Simulation summary

| compound | space group | theory | remark | calculated band gap Eg [eV] | experimental value |
|---|---|---|---|---|---|
| Sr₂Hf₃O₈ | C2/m | HSE06 | - | 5.95 | - |
| FePd2Pt5 | I4/mmm | r2SCAN | - | 0.00 | - |
| CuTi₆N₄ | R3̄m | r2SCAN | - | 0.00 | - |
| W(N3)6 | P-3 | HSE06 | - | 2.73 | - |
| ZrSi₂O₆ | C2/c | G0W0 with spin-orbit coupling | - | 8.28 | - |
| ZnIn2Te4 | I-4 | DD-r2SCANH with spin-orbit coupling | - | 1.64 | band gap = 1.4 eV (indirect, photoconductivity) |
| hollandite-type AgMn₄O₈ | - | HSE06 | - | 0.00 | - |
| Mg₃Pt₂Ga | Fd3̄m | r2SCAN | - | 0.00 | - |
| RbLiCdO₂ | C2/m | HSE06 | - | 2.86 | - |
| NaLaNi | Cmcm | r2SCAN | - | 0.00 | - |
| Ga₂Si₂O₇ | C2/c | G0W0 with spin-orbit coupling | - | 7.30 | - |
| MgIr₂Si | Fm3̄m | r2SCAN | - | 0.00 | - |
| W₁₁Al₄ | P1̄ | r2SCAN | - | 0.00 | - |
| Hf₁₂Sn₃TaO₃₂ | C2 | r2SCAN | - | 0.31 | - |
| BiCuTe₂ | P3m1 | HSE06 | - | 1.04 | - |
| BaPdP₂O₇ | Pnma | HSE06 | - | 2.73 | - |
| Bi₂AlS₄Cl | P2₁/m | HSE06+D3 | - | 2.17 | - |
| ZnBe₃Te₄ | I4̄2m | G0W0 with spin-orbit coupling | - | 2.91 | - |
| CaTa2O4 | Pbcm | HSE06 | - | 2.13 | - |
| Y₇Al₂₄CrO₄₈ | C2 | HSE06 | - | 4.62 | - |
| CaNbO₄ | P1̄ | HSE06 | - | 4.70 | - |
| Sr₅W₃O₁₄ | Aea2 | G0W0 with spin-orbit coupling | - | 4.36 | - |
| AgZn₂InTe₄ | I4̄2m | HSE06 | - | 1.52 | - |
| Sr2Pd6As | Fm-3m | r2SCAN | - | 0.00 | - |
| ScMoO₄ | C2/m | HSE06 | - | 1.83 | - |
| Li₂HgSnTe₄ | I4̄2m | HSE06 | - | 1.27 | - |
| antiperovskite Nd₃PbN | Pm3̄m | r2SCAN | 4f levels left out | 0.00 | - |
| Pb₂Bi₂Se₅ | P3̄m1 | r2SCAN+rVV10 | - | 0.73 | - |
| NaBi₅Nb₄O₁₈ | Cm | r2SCAN+rVV10 | - | 3.11 | Na0.5Bi2.5Nb2O9 (alloy, Aurivillius, Cmc21): optical gap = 3.46 eV (ceramic, 298 K, Tauc-Lorentz gap, spectroscopic ellipsometry) |
| CdGaSbTe | Pmn2₁ | HSE06 | - | 0.95 | - |
| KYHgSe₃ | Cmcm | HSE06 | - | 2.21 | - |
| Sc₁₅OsMo₈O₄₈ | Fmm2 | HSE06 | - | 0.61 | - |